Relaxed structures from a DFT study of Cu on Ga's site at the perfect basal screw dislocation in GaN (P63mc)

They can include metastable forms and reference structures, such as a clean host or a free molecule. Learned potentials proposed many of the starting structures, and made any amorphous part.

The defect in the dipole's cell (CuGa287N288, charge -2), relaxed in r2SCAN:
576
Lattice="16.6421 -15.5336 1.5917 16.5744 15.5336 -1.592 0 0 12.7345" pbc="T T T"
N 23.264 7.443 -0.679
Ga 10.362 8.085 -0.633
N 12.204 7.444 -0.478
Ga 21.43 8.087 -0.511
N 21.432 10.044 -0.491
Ga 12.205 10.669 -0.49
N 21.423 4.876 -0.407
Ga 12.218 5.498 -0.421
N 17.733 7.458 -0.406
Ga 15.893 8.092 -0.399
N 15.895 10.04 -0.401
Ga 17.731 10.681 -0.394
Ga 21.407 2.917 -0.251
N 15.901 4.863 -0.316
Ga 17.739 5.507 -0.324
N 17.732 12.631 -0.319
Ga 15.887 13.269 -0.294
N 12.204 2.257 -0.186
N 17.723 2.274 -0.138
Ga 15.895 2.913 -0.148
N 15.927 -0.319 0.133
Ga 17.763 0.326 0.106
N 21.387 -0.331 0.151
Ga 12.242 0.313 0.179
Ga 23.215 0.308 0.242
N 3.863 2.272 0.211
Ga 29.728 2.901 0.223
N 17.769 -2.903 0.313
Ga 15.933 -2.269 0.294
N 12.246 -2.923 0.389
Ga 21.461 -2.273 0.389
N 10.431 -0.33 0.378
N 25.985 2.254 0.359
Ga 10.414 -2.275 0.534
Ga 23.306 -4.858 0.628
N 23.278 -2.931 0.573
Ga 7.61 2.899 0.56
N 7.614 4.845 0.607
N 10.405 -5.504 0.66
Ga 26.054 5.455 0.659
N 27.009 -5.506 0.927
Ga 6.699 -4.854 0.944
N 9.43 7.434 0.944
Ga 24.204 8.074 0.892
N 6.689 -2.896 0.968
Ga 27.013 -2.259 1.042
N 24.212 4.845 0.991
Ga 9.444 5.488 0.959
N 27.054 -0.376 1.119
Ga 24.216 2.871 1.05
N 20.496 7.46 1.094
Ga 13.13 8.087 1.123
N 13.135 10.027 1.109
Ga 20.5 10.677 1.117
N 28.859 -2.935 1.206
Ga 4.851 -2.274 1.178
N 9.393 2.241 1.241
N 13.145 4.855 1.195
Ga 20.503 5.506 1.189
N 14.972 7.45 1.192
Ga 18.658 8.093 1.179
N 18.66 10.045 1.188
Ga 14.966 10.68 1.192
Ga 6.645 0.346 1.321
N 18.66 4.871 1.272
Ga 14.98 5.502 1.263
N 14.973 12.625 1.282
Ga 18.653 13.267 1.281
N 4.84 -0.322 1.395
Ga 28.789 0.307 1.443
N 20.475 2.273 1.385
Ga 13.136 2.909 1.396
Ga 18.657 2.916 1.431
N 32.54 -0.317 1.466
Ga 1.144 0.328 1.488
N 14.967 2.268 1.459
N 15.003 -13.26 1.737
N 18.689 -0.313 1.722
Ga 15.003 0.32 1.708
Ga 20.536 0.33 1.737
Ga 18.679 -12.614 1.758
N 24.166 -0.351 1.816
N 13.177 -0.327 1.786
N 28.811 2.262 1.8
Ga 4.795 2.923 1.842
N 18.701 -10.663 1.915
Ga 15.011 -10.036 1.93
N 15.01 -2.911 1.902
Ga 18.702 -2.261 1.896
N 13.183 -10.676 2.001
Ga 20.536 -10.023 1.998
N 15.012 -8.081 1.996
Ga 18.699 -7.437 2.006
N 18.701 -5.488 1.993
Ga 15.011 -4.862 1.993
N 20.533 -2.899 1.994
Ga 13.172 -2.277 1.954
Ga 9.446 0.313 1.96
N 6.591 2.237 2.025
Ga 26.932 2.782 2.039
N 20.537 -8.077 2.09
Ga 13.166 -7.458 2.071
N 13.174 -5.503 2.079
Ga 20.546 -4.847 2.06
N 9.463 -8.103 2.247
N 24.241 -5.503 2.247
N 9.463 -2.912 2.168
Ga 24.247 -2.219 2.163
N 26.993 4.816 2.201
Ga 6.665 5.488 2.187
Ga 24.237 -7.447 2.292
Ga 9.472 -4.866 2.264
N 7.633 -5.496 2.512
Ga 26.076 -4.836 2.504
Ga 7.64 -2.263 2.549
N 23.264 7.448 2.502
Ga 10.363 8.088 2.549
N 26.062 -2.905 2.594
N 10.388 4.844 2.592
Ga 23.274 5.484 2.593
N 12.203 7.444 2.706
Ga 21.431 8.088 2.671
N 21.432 10.045 2.692
Ga 12.199 10.683 2.69
N 3.919 -2.903 2.769
Ga 29.765 -2.265 2.825
N 7.689 -0.317 2.76
Cu 26.228 0.391 2.817
N 23.229 2.263 2.758
Ga 10.378 2.903 2.83
N 21.425 4.875 2.778
Ga 12.218 5.499 2.763
N 17.733 7.458 2.777
Ga 15.893 8.093 2.784
N 15.896 10.041 2.782
Ga 17.732 10.681 2.789
Ga 21.43 2.913 2.935
N 15.902 4.863 2.868
Ga 17.74 5.506 2.858
N 17.732 12.631 2.865
Ga 15.887 13.271 2.889
N 29.784 -0.322 3.005
Ga 3.901 0.337 3.035
N 12.203 2.257 2.997
N 17.725 2.276 3.044
Ga 15.896 2.914 3.035
N 2.08 -0.316 3.053
Ga 31.594 0.323 3.074
N 17.76 -13.258 3.328
Ga 15.921 -12.62 3.343
N 15.931 -0.318 3.315
Ga 17.766 0.328 3.288
N 21.489 -0.296 3.368
Ga 12.242 0.312 3.362
Ga 23.396 0.346 3.371
N 3.863 2.272 3.394
Ga 29.73 2.908 3.399
N 15.942 -10.668 3.507
Ga 17.774 -10.025 3.512
N 17.771 -2.901 3.496
Ga 15.935 -2.268 3.476
N 21.466 -10.662 3.59
Ga 12.232 -10.059 3.617
N 17.776 -8.075 3.591
Ga 15.934 -7.444 3.586
N 15.938 -5.492 3.585
Ga 17.778 -4.85 3.575
N 12.246 -2.923 3.572
Ga 21.489 -2.241 3.574
N 10.431 -0.33 3.561
N 12.24 -8.092 3.668
Ga 21.471 -7.438 3.693
N 21.474 -5.491 3.665
Ga 12.243 -4.874 3.675
Ga 10.413 -2.276 3.717
N 25.993 2.368 3.694
Ga 7.61 2.9 3.744
Ga 10.396 -7.469 3.824
N 10.405 -5.506 3.842
Ga 23.317 -4.832 3.813
N 23.31 -2.889 3.775
N 7.614 4.847 3.789
Ga 26.053 5.451 3.829
N 23.304 -8.096 3.862
N 27.009 -5.505 4.109
Ga 6.7 -4.857 4.127
Ga 9.443 5.49 4.142
N 9.43 7.438 4.127
Ga 24.205 8.071 4.075
N 6.689 -2.897 4.151
Ga 27.005 -2.192 4.228
Ga 24.236 2.918 4.245
N 24.2 4.888 4.186
N 20.497 7.462 4.278
Ga 13.129 8.092 4.304
N 13.133 10.035 4.289
Ga 20.5 10.678 4.3
N 28.847 -2.918 4.385
Ga 4.852 -2.275 4.361
N 9.393 2.241 4.424
N 13.145 4.855 4.379
Ga 14.98 5.503 4.445
Ga 20.504 5.507 4.37
N 14.97 7.452 4.375
Ga 18.659 8.094 4.362
N 18.66 10.046 4.372
Ga 14.966 10.682 4.374
N 27.117 -0.322 4.539
Ga 6.645 0.346 4.504
N 18.661 4.874 4.457
N 14.971 12.627 4.465
Ga 18.653 13.268 4.465
N 4.839 -0.323 4.577
N 32.541 -0.314 4.649
Ga 28.857 0.328 4.639
N 14.967 2.269 4.641
N 20.475 2.284 4.567
Ga 13.136 2.91 4.579
Ga 18.656 2.921 4.612
Ga 1.146 0.329 4.67
N 15.004 -13.259 4.921
Ga 18.679 -12.613 4.94
N 18.698 -0.31 4.9
Ga 15.003 0.32 4.889
Ga 20.543 0.342 4.9
N 13.177 -0.327 4.968
N 28.835 2.286 5.001
Ga 4.795 2.924 5.024
N 18.702 -10.662 5.097
Ga 15.011 -10.033 5.111
N 15.01 -2.91 5.084
Ga 13.172 -2.277 5.136
Ga 18.707 -2.259 5.075
Ga 9.446 0.313 5.143
N 13.183 -10.668 5.186
Ga 20.537 -10.021 5.179
N 15.013 -8.079 5.179
Ga 13.168 -7.454 5.248
Ga 18.7 -7.436 5.188
N 18.704 -5.486 5.174
Ga 15.012 -4.861 5.175
Ga 20.548 -4.844 5.238
N 20.539 -2.896 5.167
N 24.298 -0.308 5.181
N 6.591 2.238 5.208
Ga 26.997 2.941 5.196
N 20.538 -8.074 5.271
N 13.175 -5.5 5.26
N 9.465 -8.101 5.43
N 24.242 -5.497 5.432
Ga 9.472 -4.867 5.446
N 9.463 -2.912 5.351
Ga 24.257 -2.24 5.379
N 27.007 4.895 5.412
Ga 6.665 5.489 5.37
Ga 24.237 -7.443 5.474
N 7.633 -5.497 5.697
Ga 26.08 -4.84 5.683
Ga 7.64 -2.263 5.732
N 23.263 7.458 5.695
Ga 10.363 8.089 5.732
N 26.067 -2.907 5.778
N 10.388 4.845 5.775
Ga 23.269 5.498 5.782
N 7.689 -0.317 5.942
Ga 12.218 5.5 5.946
N 12.204 7.447 5.889
Ga 21.428 8.092 5.856
N 21.431 10.048 5.876
Ga 12.203 10.681 5.873
N 3.919 -2.902 5.953
Ga 29.765 -2.254 6.001
Ga 26.072 0.341 5.984
N 23.2 2.258 5.956
Ga 10.377 2.904 6.013
N 21.423 4.884 5.967
Ga 17.739 5.508 6.041
N 17.733 7.459 5.96
Ga 15.892 8.094 5.967
N 15.895 10.043 5.965
Ga 17.732 10.682 5.972
N 17.732 12.631 6.048
Ga 21.411 2.927 6.123
N 15.901 4.864 6.051
Ga 15.887 13.27 6.073
N 2.08 -0.315 6.237
N 29.82 -0.314 6.214
Ga 3.901 0.337 6.219
N 12.203 2.258 6.18
N 17.723 2.277 6.225
Ga 15.894 2.914 6.217
Ga 31.621 0.328 6.271
N 17.762 -13.257 6.511
Ga 15.924 -12.618 6.524
N 15.931 -0.318 6.496
Ga 12.241 0.313 6.544
Ga 17.766 0.329 6.465
N 21.444 -0.314 6.554
Ga 23.262 0.355 6.613
N 3.864 2.272 6.577
Ga 29.754 2.917 6.589
N 15.943 -10.665 6.689
Ga 17.775 -10.025 6.694
N 17.772 -2.901 6.675
Ga 15.935 -2.268 6.657
N 10.43 -0.33 6.743
N 21.466 -10.661 6.772
Ga 12.258 -10.028 6.805
N 17.776 -8.074 6.773
Ga 15.935 -7.442 6.769
N 15.938 -5.491 6.768
N 21.471 -5.49 6.849
Ga 17.779 -4.851 6.756
N 12.246 -2.922 6.755
Ga 21.47 -2.262 6.762
N 26.004 2.267 6.783
N 12.248 -8.073 6.853
Ga 21.469 -7.439 6.876
Ga 12.244 -4.873 6.858
Ga 10.413 -2.276 6.9
Ga 7.61 2.899 6.926
N 23.304 -8.095 7.044
Ga 10.397 -7.463 7.003
N 10.405 -5.502 7.026
Ga 23.314 -4.84 7
N 23.298 -2.893 6.966
N 7.613 4.846 6.972
Ga 26.051 5.498 7.023
N 27.01 -5.501 7.293
Ga 6.699 -4.854 7.309
N 6.689 -2.896 7.334
Ga 9.443 5.489 7.325
N 9.43 7.436 7.309
Ga 24.199 8.087 7.263
Ga 27.012 -2.242 7.407
Ga 24.225 2.904 7.421
N 24.217 4.867 7.365
Ga 4.852 -2.274 7.545
N 20.494 7.465 7.463
Ga 13.129 8.092 7.487
Ga 18.656 8.096 7.546
N 13.133 10.036 7.472
Ga 20.5 10.679 7.484
N 28.849 -2.912 7.569
N 27.036 -0.309 7.615
N 9.393 2.241 7.608
N 13.144 4.856 7.561
N 18.658 4.875 7.641
Ga 14.979 5.504 7.628
Ga 20.499 5.512 7.557
N 14.97 7.453 7.558
N 18.659 10.047 7.555
Ga 14.967 10.681 7.559
N 14.97 12.627 7.649
Ga 18.654 13.267 7.649
Ga 6.645 0.346 7.687
N 4.84 -0.322 7.761
N 32.55 -0.316 7.844
Ga 28.843 0.321 7.801
N 14.966 2.269 7.823
N 20.464 2.279 7.751
Ga 13.135 2.91 7.761
Ga 18.647 2.922 7.797
Ga 1.152 0.329 7.86
N 15.021 -13.255 8.11
Ga 18.68 -12.613 8.124
N 18.68 -0.314 8.084
Ga 15 0.32 8.069
Ga 20.513 0.34 8.094
N 13.175 -0.326 8.15
N 28.821 2.273 8.17
Ga 4.795 2.923 8.208
N 18.701 -10.662 8.28
Ga 15.021 -10.03 8.298
N 15.009 -2.91 8.266
Ga 13.172 -2.277 8.319
Ga 18.696 -2.264 8.26
Ga 9.446 0.313 8.327
N 13.192 -10.664 8.375
Ga 20.537 -10.022 8.362
N 15.015 -8.077 8.363
Ga 13.172 -7.448 8.436
Ga 18.699 -7.438 8.371
N 13.175 -5.496 8.446
N 18.7 -5.489 8.358
Ga 15.013 -4.86 8.358
Ga 20.543 -4.851 8.423
N 20.527 -2.903 8.353
N 24.282 -0.307 8.359
N 6.591 2.238 8.391
Ga 26.985 2.909 8.353
N 20.537 -8.076 8.453
N 9.463 -2.909 8.534
N 9.461 -8.077 8.619
N 24.241 -5.5 8.616
Ga 9.473 -4.863 8.63
Ga 24.247 -2.246 8.569
N 26.999 4.862 8.574
Ga 6.664 5.485 8.553
Ga 24.236 -7.447 8.657
N 7.632 -5.487 8.882
Ga 26.078 -4.847 8.869
Ga 7.64 -2.262 8.915
N 23.263 7.449 8.875
Ga 10.363 8.084 8.916
N 26.066 -2.906 8.958
N 10.388 4.844 8.958
Ga 23.271 5.487 8.964
Ga 21.428 8.09 9.04
N 3.92 -2.902 9.137
N 7.689 -0.316 9.126
N 23.197 2.248 9.131
N 21.424 4.88 9.147
Ga 12.218 5.498 9.129
N 12.204 7.445 9.071
N 17.732 7.459 9.144
N 15.895 10.042 9.149
N 21.432 10.046 9.06
Ga 12.202 10.676 9.06
Ga 29.766 -2.262 9.192
Ga 26.045 0.324 9.192
Ga 10.378 2.903 9.197
N 15.899 4.864 9.234
Ga 17.737 5.509 9.226
Ga 15.892 8.094 9.151
Ga 17.732 10.682 9.156
N 17.732 12.631 9.232
Ga 21.406 2.923 9.304
Ga 15.887 13.27 9.258
N 2.084 -0.317 9.424
N 29.784 -0.318 9.38
Ga 3.904 0.337 9.404
Ga 31.601 0.322 9.45
N 12.204 2.258 9.364
N 17.717 2.276 9.409
Ga 15.89 2.915 9.401
Ga 17.75 0.328 9.649
N 17.767 -13.258 9.698
Ga 15.931 -12.617 9.714
N 15.92 -0.319 9.679
N 21.431 -0.32 9.729
Ga 12.242 0.313 9.729
Ga 15.931 -2.269 9.842
Ga 23.252 0.342 9.814
N 3.865 2.272 9.762
Ga 29.741 2.907 9.772
N 15.946 -10.666 9.877
Ga 17.778 -10.025 9.88
Ga 17.776 -4.854 9.941
N 12.247 -2.92 9.939
N 17.765 -2.905 9.859
Ga 21.46 -2.269 9.946
N 10.431 -0.329 9.928
N 25.996 2.258 9.933
N 21.464 -10.662 9.956
Ga 12.254 -10.036 9.987
N 12.243 -8.079 10.036
N 17.776 -8.076 9.958
Ga 15.935 -7.443 9.955
N 15.936 -5.492 9.952
N 21.467 -5.497 10.032
Ga 12.246 -4.869 10.043
Ga 21.467 -7.444 10.06
N 23.288 -2.903 10.141
Ga 10.414 -2.275 10.084
Ga 7.61 2.898 10.111
N 23.302 -8.1 10.226
Ga 10.399 -7.453 10.193
N 10.406 -5.496 10.211
Ga 23.309 -4.849 10.185
N 7.613 4.846 10.157
Ga 26.049 5.484 10.202
Ga 24.2 8.08 10.445
N 27.01 -5.506 10.475
Ga 6.698 -4.851 10.495
N 6.689 -2.894 10.519
N 24.216 4.855 10.544
Ga 9.444 5.487 10.51
N 9.431 7.433 10.494
Ga 27.007 -2.256 10.604
Ga 24.214 2.892 10.609
N 20.495 7.463 10.646
Ga 4.852 -2.274 10.729
N 13.144 4.855 10.746
Ga 20.5 5.51 10.74
N 14.971 7.451 10.743
Ga 13.13 8.087 10.672
Ga 18.657 8.094 10.73
N 13.134 10.029 10.655
N 18.659 10.046 10.739
Ga 14.967 10.679 10.743
Ga 20.5 10.677 10.668
N 28.847 -2.918 10.756
N 27.017 -0.324 10.762
N 9.393 2.241 10.792
N 18.657 4.874 10.823
Ga 14.979 5.502 10.814
N 14.972 12.624 10.832
Ga 18.653 13.267 10.832
N 4.841 -0.322 10.947
Ga 6.646 0.346 10.872
N 20.459 2.276 10.93
Ga 13.135 2.909 10.947
N 32.543 -0.316 11.019
Ga 1.147 0.328 11.04
Ga 28.822 0.309 10.996
N 14.967 2.268 11.009
Ga 18.644 2.921 10.979
N 15.008 -13.26 11.29
Ga 18.682 -12.613 11.311
N 13.176 -0.326 11.337
N 18.662 -0.318 11.261
Ga 15.002 0.319 11.258
Ga 20.492 0.335 11.271
N 28.809 2.263 11.349
Ga 18.691 -2.266 11.443
Ga 4.796 2.923 11.393
N 18.702 -10.663 11.466
Ga 15.016 -10.033 11.481
Ga 20.537 -10.024 11.547
N 15.013 -8.08 11.547
N 18.696 -5.492 11.542
Ga 15.012 -4.861 11.544
N 15.009 -2.91 11.452
N 20.519 -2.912 11.533
Ga 13.172 -2.276 11.505
N 24.26 -0.317 11.505
Ga 9.447 0.313 11.511
Ga 26.975 2.899 11.534
N 13.186 -10.672 11.554
N 20.536 -8.079 11.638
Ga 13.169 -7.452 11.621
Ga 18.698 -7.44 11.557
N 13.174 -5.499 11.63
Ga 20.54 -4.857 11.608
N 6.592 2.238 11.576
N 9.463 -2.909 11.719
Ga 24.237 -2.256 11.748
N 26.998 4.854 11.748
Ga 6.665 5.486 11.739
N 9.462 -8.088 11.798
Ga 24.235 -7.456 11.84
N 24.238 -5.515 11.795
Ga 9.472 -4.863 11.816
N 7.632 -5.493 12.064
Ga 26.072 -4.858 12.053
N 26.052 -2.927 12.134
Ga 7.64 -2.261 12.1
N 10.388 4.843 12.143
Ga 23.274 5.48 12.149
N 3.919 -2.902 12.32
N 7.69 -0.316 12.311
N 23.19 2.237 12.303
Ga 29.766 -2.261 12.382
Ga 26.017 0.303 12.41
Ga 10.378 2.903 12.381
N 2.08 -0.316 12.605
N 29.794 -0.322 12.555
Ga 3.901 0.337 12.587
Ga 31.598 0.323 12.63
N 17.762 -13.258 12.88
Ga 15.924 -12.62 12.897
N 15.943 -10.668 13.059
N 21.465 -10.662 13.141
Ga 17.775 -10.026 13.064
N 17.775 -8.076 13.143
Ga 15.934 -7.445 13.139
N 15.937 -5.493 13.137
Ga 17.777 -4.853 13.127
Ga 12.251 -10.043 13.17
N 12.242 -8.085 13.219
Ga 21.466 -7.446 13.245
N 21.461 -5.502 13.217
Ga 12.244 -4.873 13.228
N 23.302 -8.099 13.413
Ga 10.396 -7.464 13.379
